Task: estimate the rev-vdW-DF2 result for Bi2Ge2S5 (space group P-3m1).
Answer: magnetization M 0.00 μB per atom

Task: estimate the DFT-PBEsol result for PdBiSe (space group P2₁3).
Answer: magnetization M 0.00 μB per atom